First-principles data

1. RuSi (ruthenium monosilicide) (space group Pm-3m), relaxed [100] tensile loading at a fixed hydrostatic pressure of −2 GPa, stress and strain measured from equilibrium at that pressure: r²SCAN (remark: past the first instability in r2SCAN) d(Ru–Ru) (most elongated Ru–Ru bond, tensile strain ε = 8.8%) 3.176 Å, d(Ru–Ru) (most elongated Ru–Ru bond, tensile strain ε = 10%) 3.212 Å, d(Ru–Ru) (most elongated Ru–Ru bond, tensile strain ε = 10.9%) 3.239 Å, d(Ru–Ru) (most elongated Ru–Ru bond, tensile strain ε = 12.5%) 3.285 Å, d(Ru–Ru) (most elongated Ru–Ru bond, tensile strain ε = 15%) 3.358 Å
2. Ru (ruthenium) (space group P6_3/mmc), ordered Ni-for-Ru substitution (1 per 16 Ru sites), neutral Ru15Ni supercell, space group P-6m2, uniaxial tension along [0001], all other stress components relaxed: r²SCAN (remark: run without spin, though a magnetic state lies lower at the highest stress) d(Ru–Ru) (most elongated Ru–Ru bond, tensile strain ε = 0%) 2.630 Å, d(Ru–Ru) (most elongated Ru–Ru bond, tensile strain ε = 1%) 2.643 Å, d(Ru–Ru) (most elongated Ru–Ru bond, tensile strain ε = 2.5%) 2.665 Å, d(Ru–Ru) (most elongated Ru–Ru bond, tensile strain ε = 5%) 2.703 Å, d(Ru–Ru) (most elongated Ru–Ru bond, tensile strain ε = 7.5%) 2.745 Å, d(Ru–Ru) (most elongated Ru–Ru bond, tensile strain ε = 8.8%) 2.800 Å